Calculated properties

| formula | symmetry | method | formation enthalpy [eV per atom] |
|---|---|---|---|
| Cs2CdS2 | Ibam | SCAN+rVV10 | -1.23 |
| WPt3 | P4/mmm | DFT (PBEsol) | -0.25 |